Calculated properties

formula; system; method; remark; result
hydroxylated monoclinic ZrO2(-111) surface (4.5 bridging OH/nm²); "Cl atom (in BCl2; bonded to B, and to Zr of the surface; one of 2 alike) of the adsorbed product of the step O-H* + BCl3 → O-BCl2* + HCl, surface coverage 0.75 nm⁻²"; PBEsol ΔSCF on r2SCAN+rVV10 geometries; "not checked against measurements; the product may have lower forms"; Cl 2p3/2 binding energy shift relative to Cl bonded to B in gas-phase BCl3 -3.17 eV
gaseous phosphoryl chloride (POCl3); "Cl atom (bonded to P; one of 3 alike), single molecule in vacuum"; all-electron r2SCAN ΔSCF on r2SCAN+rVV10 geometries; -; Cl 2p3/2 binding energy shift relative to Cl bonded to H in gas-phase HCl -0.16 eV
AlN(0001) with 3/4 ML of F (1 ML = one per top-layer Al atom); "Cl atom (bonded to Zr, and to Al of the surface; one of 2 alike) of intact adsorbed ZrCl4, surface coverage 1.00 nm⁻²"; PBEsol ΔSCF on r2SCAN+rVV10 geometries; "not checked against measurements; the slab has an unscreened polarization field; a bond of the surface opens"; Cl 2p3/2 binding energy shift relative to Cl bonded to Zr in gas-phase ZrCl4 -0.45 eV
OH-terminated amorphous HfO2 (6.7 OH nm⁻²); Cl atom (bonded to Ge, and to Hf of the surface) of intact adsorbed GeCl4, surface coverage 0.84 nm⁻²; PBEsol ΔSCF on r2SCAN+rVV10 geometries; "not checked against measurements; one small patch, and a learned potential made the glass; at best metastable, as a reacted form is lower"; Cl 2p3/2 binding energy shift relative to Cl bonded to Ge in gas-phase GeCl4 -3.42 eV
bare W(110); "Cl atom (in Cl4W; bonded to W, and to 2 W of the surface) of reacted WCl6 (split into Cl4W (on W) and 2 × Cl (on W)), coverage 0.88 per nm²"; RPBE ΔSCF on r2SCAN+rVV10 geometries; "not checked against measurements; other products may be lower"; Cl 2p3/2 binding energy shift relative to Cl bonded to W in gas-phase WCl6 (work function of the adsorbate-free surface added) -1.44 eV
adsorbate-free Pt (111) facet; Cl atom (bonded to 3 Pt of the surface) of the adsorbed product of the step MoOCl4 → MoOCl3* + Cl*, surface coverage 0.94 nm⁻²; RPBE ΔSCF on r2SCAN+rVV10 geometries; "not checked against measurements; the program warned about the relaxation's electronic state; the product may have lower forms"; Cl 2p3/2 binding energy shift relative to Cl bonded to Mo in gas-phase MoOCl4 (work function of the adsorbate-free surface added) -1.66 eV
bare TiN(100) surface; "Cl atom (bonded to Sn, and to Ti of the surface; one of 4 alike) of intact adsorbed SnCl4, surface coverage 0.86 nm⁻²"; PBEsol ΔSCF on r2SCAN+rVV10 geometries; not checked against measurements; Cl 2p3/2 binding energy shift relative to Cl bonded to Sn in gas-phase SnCl4 (work function of the adsorbate-free surface added) -4.50 eV
clean α-Al2O3(0001); "Cl atom (in Cl3Si; bonded to Si) of the adsorbed product of the step SiCl3* → SiCl2* + Cl* (earlier: Si2Cl6 dissociates at its bond to SiCl3; SiCl3 = trichlorosilyl), surface coverage 0.73 nm⁻²"; PBEsol ΔSCF on r2SCAN+rVV10 geometries; "not checked against measurements; the product may have lower forms"; Cl 2p3/2 binding energy shift relative to Cl bonded to Si in gas-phase Si2Cl6 -2.30 eV
adsorbate-free Ir (111) facet; Cl atom (bonded to Si) of intact adsorbed SiCl2, surface coverage 0.98 nm⁻²; PBEsol ΔSCF on r2SCAN+rVV10 geometries; "not checked against measurements; at best metastable, as a reacted form is lower"; Cl 2p3/2 binding energy shift relative to Cl bonded to Si in gas-phase SiCl2 (work function of the adsorbate-free surface added) -1.63 eV
bare MgO(100) surface; "Cl atom (in Cl3Ti; bonded to Ti; Cl-Ti 2.21 Å) of the adsorbed product of the step TiCl4 → TiCl3* + Cl*, surface coverage 0.71 nm⁻²"; PBEsol ΔSCF on r2SCAN+rVV10 geometries; "not checked against measurements; the product may have lower forms"; Cl 2p3/2 binding energy shift relative to Cl bonded to Ti in gas-phase TiCl4 -2.70 eV
Si(100)-(2×1) with every dimer capped by one OH and one H, the OH groups aligned on one side of the row; "Cl atom (bonded to Nb; Cl-Nb 2.33 Å; one of 4 alike) of intact adsorbed NbCl5, surface coverage 0.85 nm⁻²"; PBEsol ΔSCF on r2SCAN+rVV10 geometries; "not checked against measurements; the surface is metastable, as it has a lower form; less sure, as electrons probably drifted into a level that the hole pulls down"; Cl 2p3/2 chemical shift referenced to gas-phase NbCl5, mean of 5 Cl bonded to Nb -2.57 eV
hydroxylated rutile SnO2(110) with surface densities of 4.7 terminal and 4.7 bridging OH per nm²; "Cl atom (in Cl5Si2; bonded to Si; one of 5 alike) of the adsorbed product of the step O-H* + Si2Cl6 → O-Si(SiCl3)Cl2* + HCl (SiCl3 = trichlorosilyl), surface coverage 0.78 nm⁻²"; r2SCAN ΔSCF on r2SCAN+rVV10 geometries; "not checked against measurements; the product may have lower forms"; "Cl 2p3/2 binding energy shift relative to Cl bonded to Si in gas-phase Si2Cl6 -1.20 eV; ΔBE_initial(Cl 2p3/2) vs. Cl bonded to Si in Si2Cl6(g) -0.36 eV; final-state contribution to the Cl 2p3/2 core-level shift relative to Cl bonded to Si in gas-phase Si2Cl6 -0.84 eV"
a-SiO2 with F coverage of 4.1 nm⁻²; Cl atom (bonded to Al) of intact adsorbed AlMe2Cl, surface coverage 0.69 nm⁻²; HSE06 ΔSCF on r2SCAN+rVV10 geometries; "not checked against measurements; one small patch, and a learned potential made the glass; the surface is metastable, as it has a lower form; at best metastable, as a reacted form is lower"; Cl 2p3/2 core-electron binding-energy shift relative to molecular dimethylaluminium chloride in the gas phase, Cl bound to Al -0.92 eV
bare InP(110) surface; Cl atom (bonded to In of the surface) of reacted SiCl4 (split into Cl3Si (on P) and Cl (on In)), surface coverage 0.68 nm⁻²; PBEsol ΔSCF on r2SCAN+rVV10 geometries; "not checked against measurements; other products may be lower"; Cl 2p3/2 binding energy shift relative to Cl bonded to Si in gas-phase SiCl4 -4.10 eV
bare Mo(110); Cl atom (bonded to Ta) of intact adsorbed TaCl5, coverage 0.89 per nm²; r2SCAN ΔSCF on r2SCAN+rVV10 geometries; "not checked against measurements; at best metastable, as a reacted form is lower; a charge-transfer final state, so the main line may lie higher"; "ΔE_B(Cl 2p3/2) + Φ(adsorbate-free surface), relative to the average over 5 Cl bonded to Ta in gaseous TaCl5 -3.90 eV; final-state (screening) part of the Cl 2p3/2 shift (relative to Cl bonded to Ta in gaseous TaCl5, a mean over 5 such atoms, after adding the adsorbate-free surface's work function) -1.94 eV"
Ge(100)-(2×1) with every dimer capped by one OH and one H, the OH groups aligned on one side of the row; "Cl atom (in Cl3Si; bonded to Si; one of 3 alike) of reacted SiHCl3 (split into Cl3HOSi (with OH from the slab, with no bond to the surface) and H (on Ge)), surface coverage 0.78 nm⁻²"; r2SCAN ΔSCF on r2SCAN+rVV10 geometries; "not checked against measurements; other products may be lower"; "Cl 2p3/2 binding energy shift relative to Cl bonded to Si in gas-phase SiHCl3 -1.55 eV; ΔBE_initial(Cl 2p3/2) vs. Cl bonded to Si in SiHCl3(g) -0.29 eV; final-state contribution to the Cl 2p3/2 core-level shift relative to Cl bonded to Si in gas-phase SiHCl3 -1.26 eV"
adsorbate-free Al (111) facet; "Cl atom (bonded to Ta, and to Al of the surface; Cl-Ta 2.50 Å, Cl-surface Al 2.32 Å; one of 2 alike) of intact adsorbed TaCl5, surface coverage 0.91 nm⁻²"; RPBE ΔSCF on r2SCAN+rVV10 geometries; not checked against measurements; ΔE_B(Cl 2p3/2) + Φ(adsorbate-free surface), relative to the average over 5 Cl bonded to Ta in gaseous TaCl5 -2.83 eV
Ru(0001) fully covered with fcc-site H; "Cl atom (bonded to Si; one of 2 alike) of intact adsorbed SiCl2, surface coverage 0.99 nm⁻²"; r2SCAN ΔSCF on r2SCAN+rVV10 geometries; "not checked against measurements; a bond of the surface opens"; "Cl 2p3/2 binding energy shift relative to Cl bonded to Si in gas-phase SiCl2 (work function of the adsorbate-free surface added) -2.26 eV; Cl 2p3/2 BE shift, initial-state part (adsorbate-free surface WF added, reference: Cl bonded to Si in gas-phase SiCl2) -0.22 eV; Cl 2p3/2 BE shift due to final-state effects, referenced to Cl bound to Si in SiCl2 vapor (WF of the adsorbate-free surface added to the BE) -2.04 eV"
clean (11-20) surface of the 4H polytype of SiC; Cl atom (bonded to Si of the surface) of reacted SiCl4 (split into Cl3Si (on C and Si) and Cl (on Si)), surface coverage 0.93 nm⁻²; PBEsol ΔSCF on r2SCAN+rVV10 geometries; "not checked against measurements; other products may be lower"; Cl 2p3/2 binding energy shift relative to Cl bonded to Si in gas-phase SiCl4 -2.46 eV
OH-terminated bixbyite In2O3(111) with a bridging OH density of 3.4 nm⁻²; "Cl atom (in Cl5Si2; bonded to Si; one of 4 alike) of the adsorbed product of the step O-H* + Si2Cl6 → O-Si(SiCl3)Cl2* + HCl (SiCl3 = trichlorosilyl), surface coverage 0.56 nm⁻²"; PBEsol ΔSCF on r2SCAN+rVV10 geometries; "not checked against measurements; the product may have lower forms"; Cl 2p3/2 binding energy shift relative to Cl bonded to Si in gas-phase Si2Cl6 -2.39 eV
clean, distorted cubic TaN(100) surface; "Cl atom (in Cl4MoO; bonded to Mo, and to Ta of the surface; one of 3 alike) of reacted MoOCl4 (split into Cl4Mo (on N and Ta) and O (on Ta)), surface coverage 0.65 nm⁻²"; RPBE ΔSCF on r2SCAN+rVV10 geometries; "not checked against measurements; the thin slab distorts; the surface is metastable, as it has a lower form; the slab is probably too thin, so it may be 0.4 eV off; other products may be lower"; Cl 2p3/2 binding energy shift relative to Cl bonded to Mo in gas-phase MoOCl4 (work function of the adsorbate-free surface added) -3.29 eV
adsorbate-free Rh (111) facet; "Cl atom (bonded to 3 Rh of the surface; one of 2 alike) of reacted MoOCl4 (split into Cl2MoO (on Rh) and 2 × Cl (on Rh)), surface coverage 1.01 nm⁻²"; r2SCAN ΔSCF on r2SCAN+rVV10 geometries; "not checked against measurements; other products may be lower"; "Cl 2p3/2 binding energy shift relative to Cl bonded to Mo in gas-phase MoOCl4 (work function of the adsorbate-free surface added) -2.09 eV; Cl 2p3/2 BE shift, initial-state part (adsorbate-free surface WF added, reference: Cl bonded to Mo in gas-phase MoOCl4) 0.60 eV; Cl 2p3/2 BE shift due to final-state effects, referenced to Cl bound to Mo in MoOCl4 vapor (WF of the adsorbate-free surface added to the BE) -2.69 eV"
bare RuAl(110) surface; "Cl atom (bonded to Al and 2 Ru of the surface; one of 2 alike) of reacted NbCl5 (split into Cl3Nb (on Al and Ru) and 2 × Cl (on Al and Ru)), surface coverage 1.00 nm⁻²"; RPBE ΔSCF on r2SCAN+rVV10 geometries; "not checked against measurements; other products may be lower"; ΔE_B(Cl 2p3/2) + Φ(adsorbate-free surface), relative to the average over 5 Cl bonded to Nb in gaseous NbCl5 -2.28 eV
bare NiSi(010), in the setting Pnma, whose b is the shortest axis; Cl atom (bonded to Si, and to Ni of the surface) of intact adsorbed SiMe2Cl2, coverage 0.89 per nm²; r2SCAN ΔSCF on r2SCAN+rVV10 geometries; "not checked against measurements; the thin slab distorts; the surface is metastable, as it has a lower form; at best metastable, as a reacted form is lower"; "core-level Cl 2p3/2 binding-energy shift (relative to Cl bonded to Si in gaseous SiMe2Cl2, after adding the adsorbate-free surface's work function) -0.69 eV; initial-state part of the Cl 2p3/2 shift (relative to Cl bonded to Si in gaseous SiMe2Cl2, after adding the adsorbate-free surface's work function) 1.53 eV; final-state (screening) part of the Cl 2p3/2 shift (relative to Cl bonded to Si in gaseous SiMe2Cl2, after adding the adsorbate-free surface's work function) -2.22 eV"
bare anatase TiO2(101); "Cl atom (bonded to Zr, and to Ti of the surface; one of 3 alike) of intact adsorbed ZrCl4, coverage 0.86 per nm²"; r2SCAN ΔSCF on r2SCAN+rVV10 geometries; not checked against measurements; "Cl 2p3/2 binding energy shift relative to Cl bonded to Zr in gas-phase ZrCl4 -2.22 eV; ΔBE_initial(Cl 2p3/2) vs. Cl bonded to Zr in ZrCl4(g) -0.74 eV; final-state contribution to the Cl 2p3/2 core-level shift relative to Cl bonded to Zr in gas-phase ZrCl4 -1.48 eV"
hydroxyl-covered wurtzite-type ZnO(0001) bearing 5.6 bridge-bonded OH groups per square nanometer; Cl atom (bonded to Zn of the surface) of reacted SiH2Cl2 (split into ClH2Si (on O) and Cl (on Zn)), surface coverage 0.92 nm⁻²; HSE06 ΔSCF on r2SCAN+rVV10 geometries; "not checked against measurements; the slab has an unscreened polarization field; other products may be lower"; Cl 2p3/2 binding energy shift relative to Cl bonded to Si in gas-phase SiH2Cl2 -4.97 eV
adsorbate-free Ta (110) facet; "Cl atom (in BCl; bonded to B) of reacted BCl3 (split into BCl (on Ta) and 2 × Cl (on Ta)), surface coverage 0.81 nm⁻²"; r2SCAN ΔSCF on r2SCAN+rVV10 geometries; "not checked against measurements; other products may be lower"; "Cl 2p3/2 binding energy shift relative to Cl bonded to B in gas-phase BCl3 (work function of the adsorbate-free surface added) -3.50 eV; Cl 2p3/2 BE shift, initial-state part (adsorbate-free surface WF added, reference: Cl bonded to B in gas-phase BCl3) -0.50 eV; Cl 2p3/2 BE shift due to final-state effects, referenced to Cl bound to B in BCl3 vapor (WF of the adsorbate-free surface added to the BE) -3.00 eV"
clean C54 TiSi2(001) surface; "Cl atom (in Cl2Sn; bonded to Sn, and to Ti of the surface; one of 2 alike) of reacted SnCl4 (split into Cl2Sn (on Si and Ti) and 2 × Cl (on Ti)), surface coverage 0.64 nm⁻²"; PBEsol ΔSCF on r2SCAN+rVV10 geometries; "not checked against measurements; the thin slab distorts; the surface is metastable, as it has a lower form; other products may be lower"; Cl 2p3/2 binding energy shift relative to Cl bonded to Sn in gas-phase SnCl4 (work function of the adsorbate-free surface added) -3.91 eV
clean β-Ga2O3(010) surface; Cl atom (bonded to 2 Ga of the surface) of reacted TaCl5 (split into Cl4Ta (on Ga and O) and Cl (on Ga)), surface coverage 0.73 nm⁻²; r2SCAN ΔSCF on r2SCAN+rVV10 geometries; "not checked against measurements; the surface is metastable, as it has a lower form; other products may be lower"; "Cl 2p3/2 chemical shift referenced to gas-phase TaCl5, mean of 5 Cl bonded to Ta -0.45 eV; ΔBE_i(Cl 2p3/2) vs. gas-phase TaCl5 (Cl bonded to Ta), mean over 5 such atoms 0.49 eV; core-hole screening (final-state) term of the Cl 2p3/2 shift relative to Cl bonded to Ta in gaseous TaCl5, a 5-atom average -0.94 eV"
adsorbate-free Co (0001) facet; "Cl atom (in Cl3OW; bonded to W, and to Co of the surface) of reacted WOCl4 (split into Cl3OW (on Co) and Cl (on Co)), surface coverage 1.19 nm⁻²"; PBEsol ΔSCF on r2SCAN+rVV10 geometries; "not checked against measurements; other products may be lower"; Cl 2p3/2 binding energy shift relative to Cl bonded to W in gas-phase WOCl4 (work function of the adsorbate-free surface added) -2.01 eV